Computed values

Ge(100)-(2×1), with one H on each dimer atom, reaction Ge-H* + SiH2Cl2 → Ge-SiH2Cl* + HCl, 1.28 nm² cell / r2SCAN+rVV10 (remark: not checked against measurements) / E(adsorbed products) − E(separated reactants) 0.28 eV / overall energy change of reaction from isolated reactants to isolated products 0.52 eV / product desorption energy 0.24 eV
surface dissociation step SiH₂CH₃* + * → SiHCH₃* + H* on Co/Si-terminated CoSi(100) / r2SCAN+rVV10//rev-vdW-DF2 (remark: not checked against measurements; the slab's lower magnetic state isn't used) / reaction energy E_rxn, non-interacting separate adsorbates -0.12 eV
conversion of the adsorbed aluminum complex Al(acac)(CH₃)₂ to Al(CH₃)₂* and acac* on RhAl(110) terminated by a plane of aluminum and rhodium atoms, acac: acetylacetonate / optB88-vdW//rev-vdW-DF2 (remark: this method puts whole depositions too far uphill) / reaction energy E_rxn, non-interacting separate adsorbates 0.88 eV
bare Mo(110) slab, reaction MoO2Cl2 → MoO2Cl* + Cl* at a full inhibitor layer of hexamethyldisilazane (bound by SiMe3(NHSiMe3) → SiC3H10N* + SiC3H9*; 1.3 per nm²), simulation cell cross-section 1.54 nm² / rev-vdW-DF2//r2SCAN+rVV10 (remark: not checked against measurements; the inhibitors move aside, over an unknown barrier) / E(adsorbed products) − E(separated reactants) -3.72 eV
reaction of adsorbed EtCp with adsorbed O to form cyclo[C(CH₂CH₂)CHCHCHCH]* and OH* on the Ru(101̄1) surface / RPBE//rev-vdW-DF2 (remark: not checked against measurements) / reaction energy E_rxn, non-interacting separate adsorbates 0.48 eV
amorphous Al₂O₃ surface with an OH density of 7.2 nm⁻², reaction O-[C6H15Si]* + MoCl5 → O-MoCl4* + [C6H15Si]Cl at a full inhibitor layer of butyl(dimethylamino)dimethylsilane (bound by SiMe2(nBu)(NMe2) + H* → SiC6H15* + C2H7N; 2.7 per nm²), simulation cell cross-section 1.11 nm² / rev-vdW-DF2//r2SCAN+rVV10 (remark: not checked against measurements; one patch of a glass that a learned potential made; the separated products may be too high; the slab has a lower form) / overall energy change of reaction from isolated reactants to isolated products -0.09 eV
the reaction Co(tmeda)Cl2* + AlI3* → Co(tmeda)Cl* + AlClI3* on Al/Co-terminated CoAl(110), tmeda: tetramethylethylenediamine / rev-vdW-DF2 (remark: this method puts whole depositions too far uphill; an adsorbate has partly split) / reaction energy E_rxn, non-interacting separate adsorbates 0.08 eV
Si(100)-(2×1), with one F on each dimer atom, etch step (*Ge)SiF3 → *GeF + SiF2(g) (SiF2 leaving; once the site has reacted with 2 F2; Ge in place of three of the site's Si neighbours), 1.18 nm² cell / RPBE//r2SCAN+rVV10 (remark: not checked against measurements) / energy of reaction to the adsorbed products, desorption energy not included 2.15 eV
methylated amorphous SiO₂ with 2.8 Si-CH₃/nm² and 1.4 OH/nm² (model of SiOCH), reaction O-H* + Ru(tmm)(CO)3 → O-Ru(CO)3(tmm·H)* (Ru(tmm)(CO)3 = tricarbonyl(trimethylenemethane)ruthenium) at a full inhibitor layer of butyltrihydroxysilane (bound by Si(nBu)(OH)3 → SiC4H11O3* + H*; 2.8 per nm²), less one molecule per cell,, simulation cell cross-section 1.45 nm² / optB88-vdW//r2SCAN+rVV10 (remark: not checked against measurements; a surface atom is drawn up, over an unknown barrier; one patch of a glass that a learned potential made; the slab may have a lower form) / E(adsorbed products) − E(separated reactants) -0.44 eV
amorphous WO3 with 4.1 OH per nm² (a model of tungsten's native oxide), reaction [C4H9S]* + MoO2Cl2 → Cl* + [C4H9S]MoO2Cl at a full inhibitor layer of butanethiol (bound by BuSH + OH* → C4H9S* + H2O; 4.1 per nm²), less one molecule per cell,, 1.46 nm² cell / optB88-vdW//r2SCAN+rVV10 (remark: not checked against measurements; in the adsorbed product the ligand only bridges to the surface; one patch of a glass that a learned potential made; other bonds change too) / E(adsorbed products) − E(separated reactants) -0.12 eV
TaNF₂* → TaF₂* + N* on ε-TaN(101̄1) (N-terminated) / RPBE//rev-vdW-DF2 (remark: this method puts whole depositions too far uphill) / reaction energy E_rxn, non-interacting separate adsorbates 0.86 eV
reaction Ir(EtCp)(CO)2* → Ir(cyclo[C(CHCH3)CHCHCHCH])(CO)2* + H* on Ir(111) / RPBE//rev-vdW-DF2 (remark: this method puts whole depositions too far uphill) / reaction energy E_rxn, non-interacting separate adsorbates -0.44 eV
the reaction CH3C(O)CHC(O)CH2O* → CH3C(O)CHC(CH2)O* + O* on Cu(111) / RPBE//rev-vdW-DF2 (remark: not checked against measurements) / reaction energy E_rxn, non-interacting separate adsorbates 0.33 eV
CF₂O(ads) → CF₂(ads) + O(ads) on the Rh(111) surface / rev-vdW-DF2 (remark: not checked against measurements) / reaction energy E_rxn, non-interacting separate adsorbates -0.09 eV
the reaction CHCHCHCCH* → CHCHCCH* + CH* on Ni/Si-terminated NiSi(010) (axes b < a < c) / optB88-vdW//rev-vdW-DF2 (remark: not checked against measurements) / reaction energy E_rxn, non-interacting separate adsorbates -0.28 eV
NiAl(110) with 4.3 Cl per nm² on the terrace, etch step *AlCl + *Cl → AlCl2(g) (the Al is an adatom, and takes Cl from the terrace), 0.92 nm^2 surface supercell / RPBE//r2SCAN+rVV10 (remark: not checked against measurements) / energy of reaction to the adsorbed products, desorption energy not included -0.52 eV
bare Re(0001), etch step CCl4(g) → CCl3 (on 2 Re) + Cl (on 3 Re), where the CCl3 is held only through its Cl, with no bond from its C to the surface (CCl4 breaking its C-Cl bond), 1.05 nm² cell / rev-vdW-DF2//r2SCAN+rVV10 (remark: not checked against measurements; a far lower form of the product probably exists) / reaction energy referenced to the separated reactants -2.02 eV
vitreous GeO₂, reaction Ge-O + H2O → Ge-OH + H-O of one molecule with one Ge-O bond, minimum over the sampled bonds of this type / r2SCAN on r2SCAN+rVV10 geometries (remark: the same calculation in r2SCAN+rVV10 missed its lab check on reaction energies; a learned potential made the glass) / product-state energy with the free molecule plus empty glass as the zero of energy (negative = more stable) -0.68 eV
hydrogenated amorphous carbon (a-C:H) with 36% H (modelled as C96H54), reaction C=C + HF → C(F)-CH of one molecule with one C=C bond, mean over 3 typical bonds / PBE0-D3(BJ) on r2SCAN+rVV10 geometries (remark: the same calculation in r2SCAN+rVV10 missed its lab check on reaction energies; the glass is a bond-switching model) / product-state energy with the free molecule plus empty glass as the zero of energy (negative = more stable) 0.22 eV
elementary step Mo(NH)F₂* → Mo(NH)F* + F* on β-Mo₂N(001) (Mo/N termination) / RPBE//rev-vdW-DF2 (remark: this method puts whole depositions too far uphill) / reaction energy E_rxn, non-interacting separate adsorbates 0.00 eV
amorphous HfAl2O5, reaction Al-O + H2O → Al-OH + H-O of one molecule with one Al-O bond, mean over 3 typical bonds / rev-vdW-DF2 on r2SCAN+rVV10 geometries (remark: the same calculation in r2SCAN+rVV10 missed its lab check on reaction energies; a learned potential made the glass; the search is unsure in glasses with a metal; many such bonds gave no path; at some sites the attacked bond doesn't fully break; at some sites it includes a lasting rearrangement of the glass) / product-state energy with the free molecule plus empty glass as the zero of energy (negative = more stable) 0.55 eV
the reaction SiH2CH3* → SiHCH3* + H* on Si-terminated hexagonal MoSi2(10-11) / optB88-vdW//rev-vdW-DF2 (remark: not checked against measurements) / reaction energy E_rxn, non-interacting separate adsorbates -0.36 eV
W(110) with a terrace F coverage of 0.9 nm⁻², etch step *WF + *F → WF2(g) (the W is an adatom, and takes F from the terrace), 1.13 nm^2 surface supercell / RPBE//r2SCAN+rVV10 (remark: not checked against measurements) / energy of reaction to the adsorbed products, desorption energy not included -0.09 eV
scission of chemisorbed Ni(NO) into adsorbed Ni and adsorbed NO on Si-terminated NiSi₂(111) / r2SCAN+rVV10//rev-vdW-DF2 (remark: this method puts whole depositions too far uphill; the surface itself rearranges) / reaction energy E_rxn, non-interacting separate adsorbates -0.07 eV